DFT results

Q: What does DFT-PBE give for Nb<sub>2</sub>O<sub>5</sub> (niobium oxide) in #55?
A: The ΔE relative to I4/mmm is -71.20 meV atom⁻¹.

Task: estimate the non-SCC DFTB (tight binding) result for O<sub>2</sub>Si in #141.
Answer: ΔE relative to I4/mmm 292.6 meV atom⁻¹

Task: estimate the PET-OMAD-S (machine-learned potential) result for WN (tungsten nitride) in #194.
Answer: ΔE relative to I4/mmm -80.56 meV atom⁻¹

Q: What does RPBE give for Ta<sub>2</sub>O<sub>5</sub> (tantalum oxide) in #59 (remark: doubtful: it includes the strain energy of another functional's geometry)?
A: The ΔE relative to I4/mmm is -73.80 meV atom⁻¹.

Task: estimate the PET-MAD-S 1.6+D3(BJ) (machine-learned potential) result for H in #64.
Answer: ΔE relative to I4/mmm -4.45 meV atom⁻¹